Computed values

crystal & system & theory & shortest H–Ru bond length between adsorbate and surface [Å] \\
\hline
adsorbed H atom on Ru(0001) in the presence of preadsorbed ethylcyclopentadienyl (1.3 nm⁻²) & supercell area of 1.59 nm² & rev-vdW-DF2 & 1.90 \\